At the r2SCAN level, interstitial B in Hf5TiC5 (C2/m) shows a binding energy of one added B atom of 1.38 eV, a volume that one added B atom takes up of 4.3 Å³ and a change of the cell's net moment with one B atom added of 0.00 μB.

At the BEEF-vdW level, the B_i defect in Cu2ZrSn (P63/mmc, #194) shows a binding energy of one added B atom of -1.67 eV, a volume that one added B atom takes up of 8.2 Å³ and a change of the cell's net moment with one B atom added of 0.00 μB.